| Crystal | Symmetry | System | Method | D(E) averaged from about 0.2 eV below to about 0.2 eV above E_F [states/eV per atom] |
|---|---|---|---|---|
| MoCu5 | P4/mmm | (110) surface, 7.2 Å film | DFT (r2SCAN) | 0.504 |
| TaMo3 | No. 225 | (110) surface plane, film thickness 11.2 Å | DFT (PBEsol) | 0.763 |
| Ir7Rh3 | No. 12 | (010) surface plane, film thickness 5.7 Å | hybrid DFT (HSE06) | 0.947 |
| Pd2PtSn2 | No. 36 | - | DFT-LDA | 0.348 |
| ordered Sr0.5Ca0.5AuSn | No. 164 | (11-20) surface plane, film thickness 7.2 Å | hybrid DFT (HSE06) | 0.365 |
| Pt3Cu2 | P4/m | (110) surface, 4.3 Å film | rev-vdW-DF2 | 1.138 |
| Y5SiSe5 | No. 12 | (100) surface plane, film thickness 6.1 Å | hybrid DFT (HSE06) | 0.196 |
| YNiSiN | No. 129 | - | DFT-LDA | 0.383 |